HfCd (P4/nmm); Ziman's formula (on r2SCAN's electron-phonon coupling, with PBEsol's spin-orbit correction); (1/ρ)(dρ/dT) of the phonon-limited resistivity at room temperature in r2SCAN with any SOC correction 0.347 % per K
N1 Sn3 Zr5 (P63/mcm); Ziman's formula (on r2SCAN's electron-phonon coupling, with PBEsol's spin-orbit correction); (1/ρ)(dρ/dT) of the phonon-limited resistivity at room temperature in r2SCAN with any SOC correction 0.366 % per K